| Formula | Symmetry | System | Theory | Result |
|---|---|---|---|---|
| Rh3Co13 | Cmm2 | - | DFT-PBEsol | near-Fermi-level density of states (DOS, window half-width ≈ 0.4 eV) 1.149 states/eV per atom; spin polarization near the Fermi level -23.62 %; maximum atom-resolved spin moment 1.670 Bohr magnetons |
| CuCN | P6mm | -1.2% biaxial strain in the (11-20) plane | PET-OMat-S+D3(BJ) (machine-learned potential) | volume 14.0 Å³/atom |
| Sr2MgHgAs4 | I-4m2 | - | DFT-r2SCAN | volume 24.8 Å³/atom |
| C52H46O4 | P-1 | at 1 GPa | PET-MAD-S 1.6+D3(BJ) (machine-learned potential) | lowest optical-branch frequency at the BZ center (negative for an imaginary mode) 39.96 cm⁻¹ |